Calculated properties

compound & symmetry & functional & remark & result \\
\hline
trigonal InRbSiO$_{4}$ & P31c, no. 159 & r²SCAN shifted to the HSE06 gap & - & long-wavelength limit of the optical refractive index n$_{∞}$ 1.61; ε$_{∞}$ 2.59; n at 589 nm 1.63; birefringence Δn at long wavelengths 0.037; double refraction for 589 nm light 0.041; Abbe number (ν$_{d}$) 47 \\
CaPd6Ga4 & P-6m2 & r²SCAN & - & (ρλ)_max (worst transport axis) 19.3 ×10⁻¹⁶ Ω m² \\
YCdInS4 & Imma & r²SCAN & - & average net Bader charge per Y atom 2.06 e; average net Bader charge per Cd atom 1.00 e; average net Bader charge per In atom 1.47 e; average net Bader charge per S atom -1.13 e \\
orthorhombic SnZnK$_{2}$ & Cmcm, no. 63 & r²SCAN & - & ⟨V$_{Bader}$⟩(K) 26.0 Å^3; ⟨V$_{Bader}$⟩(Zn) 33.6 Å^3; ⟨V$_{Bader}$⟩(Sn) 56.2 Å^3 \\
tetragonal PtPd$_{2}$V & P4/mmm, no. 123 & r²SCAN & - & total magnetic moment per atom 0.0 μB/atom \\
monoclinic Pb$_{2}$P$_{2}$S$_{6}$ (lead thiohypodiphosphate) & P2$_{1}$/c, no. 14 & r²SCAN & - & elastic constant C$_{11}$ 46.3 GPa; elastic constant C$_{12}$ 23.1 GPa; elastic constant C$_{13}$ 26.9 GPa; elastic constant C$_{22}$ 45.0 GPa; elastic constant C$_{23}$ 29.7 GPa; elastic constant C$_{33}$ 54.9 GPa \\
hexagonal GaTa$_{4}$GeC$_{2}$ & P-6m2, no. 187 & r²SCAN & - & mean interband ε″ (800–2500 nm) 36 \\
WCr2 & Fd-3m & r²SCAN & - & closest Cr–Cr contact distance 2.39 Å; shortest W–Cr bond length 2.80 Å \\
Ca3Ag4Sn2 & C2/m & r²SCAN & - & imaginary part of the dielectric constant due to interband transitions at 0.5 eV 42; imaginary part of the dielectric constant due to interband transitions at 0.75 eV 28; imaginary part of the dielectric constant due to interband transitions at 1 eV 23; imaginary part of the dielectric constant due to interband transitions at 1.25 eV 22; imaginary part of the dielectric constant due to interband transitions at 1.5 eV 20; imaginary part of the dielectric constant due to interband transitions at 2 eV 18 \\
RbCdPuBr6 & P-31c & r²SCAN+rVV10 & - & ΔE$_{f}$ -1.6 eV per atom \\
tetragonal CuAcCl$_{4}$ & I4$_{1}$/a, no. 88 & r²SCAN+rVV10 shifted to the HSE06 gap & - & ordinary index n$_{o}$ at 589 nm (E ⊥ c) 1.92; refractive index at 589 nm for light polarized along c 1.90 \\
Y2ScGaO & P4/mmm & r²SCAN & - & ⟨V$_{Bader}$⟩(Y) 17.2 Å^3; ⟨V$_{Bader}$⟩(Sc) 14.0 Å^3; ⟨V$_{Bader}$⟩(Ga) 35.8 Å^3; ⟨V$_{Bader}$⟩(O) 12.2 Å^3 \\
tetragonal RuCrV$_{2}$ & P4/mmm, no. 123 & r²SCAN & - & ⟨V$_{Bader}$⟩(V) 10.3 Å^3; ⟨V$_{Bader}$⟩(Cr) 13.2 Å^3; ⟨V$_{Bader}$⟩(Ru) 17.9 Å^3 \\
monoclinic AgTe & C2/m, no. 12 & r²SCAN+rVV10 & - & reflectivity (450 nm) 31 %; reflectivity (550 nm) 47 %; reflectivity (633 nm) 48 %; reflectivity (650 nm) 48 % \\
hexagonal In$_{3}$PdRh$_{2}$Mg$_{3}$ & P-62m, no. 189 & r²SCAN & - & reflectivity (450 nm) 43 %; reflectivity (550 nm) 50 %; reflectivity (633 nm) 54 %; reflectivity (650 nm) 55 % \\
monoclinic GaHgNaBr$_{4}$ & C2/m, no. 12 & r²SCAN+rVV10 & - & Ga quadrupolar coupling magnitude 18.7 MHz; highest Ga NQR frequency 10.1 MHz \\
RbBeCl3 & C2/m & r²SCAN & - & electronic band gap at the r2SCAN level without SOC 6.62 eV \\
cubic Al$_{3}$Mg & Pm-3m, no. 221 & r²SCAN & - & computed energy gap 0.0 eV \\
orthorhombic Cu$_{2}$Y$_{2}$Si$_{3}$ & Cmcm, no. 63 & r²SCAN & - & bulk modulus B 113 GPa \\
triclinic C$_{18}$H$_{16}$FN & P-1, no. 2 & r²SCAN+rVV10 & - & electron effective mass at 18° from [10−1] 3.7 m_0; electron effective mass at 22° from [101] 13 m_0; conduction-band effective mass 9° off the ac-plane normal 16 m_0 \\
monoclinic ZrScCa$_{2}$O$_{6}$ & P2$_{1}$/c, no. 14 & r²SCAN & - & ΔE$_{f}$ -3.3 eV per atom \\
orthorhombic Ga$_{3}$Mg$_{2}$Ba & Cmcm, no. 63 & r²SCAN & - & unscreened free-electron (Drude) plasma energy 3.21 eV; minimum unscreened ħω_p over polarizations 2.68 eV; energy of the lowest plasmon mode 11.69 eV; −ε′/ε″ (633 nm) 0.01; absorptance averaged over the solar spectrum in the opaque limit 40 %; visible light transmittance of a 10 nm film 16 % \\
Ti4AuSnN2 & P-6m2 & r²SCAN & - & ⟨V$_{Bader}$⟩(Ti) 9.7 Å^3; ⟨V$_{Bader}$⟩(Au) 23.6 Å^3; ⟨V$_{Bader}$⟩(Sn) 24.4 Å^3; ⟨V$_{Bader}$⟩(N) 11.8 Å^3 \\
cubic AlPd$_{7}$ & Fm-3m, no. 225 & r²SCAN & metallic, and in good metals electrons carry most of the heat & Wiedemann–Franz estimate of κ$_{e}$ at T = 300 K 42 W/mK; Pugh ratio (K/G) 3.69; P-wave velocity V$_{P}$ 4.82 km s⁻¹; shear wave velocity 2.15 km s⁻¹; average sound velocity 2.43 km s⁻¹; Θ$_{D}$ 295 K; κ$_{ph}$,min 0.85 W/mK \\